Simulation summary

## LiPH<sub>2</sub> in Imm2, No. 44
G0W0 with spin-orbit coupling results
theoretical bandgap energy: 4.59 eV